First-principles data

formula & symmetry & theory & shear modulus (Hill average) [GPa] & Young's modulus (Hill average) [GPa] & elastic constant C11 [GPa] & elastic constant C12 [GPa] & elastic constant C13 [GPa] & elastic constant C33 [GPa] \\
\hline
tetragonal AlAuZr2 & #139 & MACE-MPA-0 (machine-learned potential) & 48.98 & 128.5 & 147.1 & 81.99 & 96.01 & 199.0 \\